Computed values

Neutral interstitial Zr in ZrScBa₂O₆ (space group Fm3̄m, #225) (vs. pure elements, 30 atoms/cell) was studied in SOGGA (remark: doubtful: it includes the strain energy of another functional's geometry), where its E_form equals -4.48 eV. Within LDA, GaAgMg₂S₄ (space group I4̄2m, #121) is found to have a hole conductivity effective mass (directional harmonic mean) of 1.859 m_e. Within r2SCAN, a (112̄0)-oriented surface of GaV₂C (space group R3m, #160) (7.2 Å slab) is found to have a workfunction of 3.66 eV. Within PBEsol, a neutral Te vacancy (site 1 of 5) in CdHg5SeTe5 (space group P1) (24-atom cell, from the pure elements) is found to have an E_form of 1.50 eV. Within HSE06, SnHfO₄ (space group P2/c, #13) is found to have an atomic volume of 12.1 Å3/atom. Within PBEsol, S incorporated on the O sublattice in H₄CrO₂Cl₂ (space group C2/m, #12) (1/6 substitution) (remark: not the ground state) is found to have an average distance from the dopant site to its 2 nearest neighbors of 1.378 Å. HfAl2Ga (space group F222) was studied in BEEF-vdW, where its reflectance (589 nm) equals 55.29 %, its optical constant n at 589 nm equals 5.500, its optical constant n at 193 nm equals 0.847 and its absorption index k at 193 nm equals 2.771. A neutral vanadium monovacancy in NiV₃Ta₂ (space group R3̄m, #166) (24 atoms/cell) was studied in PBEsol, where its D(E) averaged from about 0.4 eV below to about 0.4 eV above E_F equals 1.162 states/eV per atom. Within optB88-vdW, Ba3SrPd4Te4 (space group C2) (remark: doubtful) is found to have a hole conductivity effective mass (directional harmonic mean) of 0.445 m_e. Within PBEsol, the (010) surface of CsAgSe4 (space group P212121) (8.9 Å film) is found to have an average nearest-neighbor distance of 2.596 Å and a height difference between the highest and lowest nuclei in the film of 7.339 Å. A (110)-oriented surface of PdSc (space group Cmcm, #63) (9.4 Å slab) was studied in PBEsol, where its D(E) averaged from about 0.2 eV below to about 0.2 eV above E_F equals 0.821 states/eV per atom. Within HSE06, the (100) surface of Pt2Pd2Ni5 (space group C2/m) (5.2 Å film) (remark: doubtful) is found to have a workfunction of 4.31 eV. Zn₄CdS₅ (space group Imm2, #44) was studied in PBEsol, where its atomic volume equals 20.2 Å3/atom. Within r2SCAN+rVV10, a (010)-oriented surface of Ag₂SrGeS₄ (space group Pmn2₁, #31) (13.0 Å slab) is found to have a CBM depth below vacuum of 3.80 eV. ZrHf₃S₂Se₆ (space group Pm, #6) was studied in rVV10, where its hole conductivity effective mass (directional harmonic mean) equals 0.531 m_e, its G_VRH equals 23.11 GPa, its polycrystalline Young's modulus (Hill) equals 57.08 GPa and its VRH Poisson's ratio equals 0.235. Cr incorporated on the Ta sublattice in TaHfSe₂Te₂ (space group Cm, #8) (16.7% Cr doping) was studied in rVV10, where its D(E) averaged from about 0.4 eV below to about 0.4 eV above E_F equals 0.439 states/eV per atom, its spin polarisation in the vicinity of the Fermi level equals -0.10 %, its total spin magnetic moment of the cell equals 2.725 μB and its largest atomic spin magnetic moment equals 2.804 μB.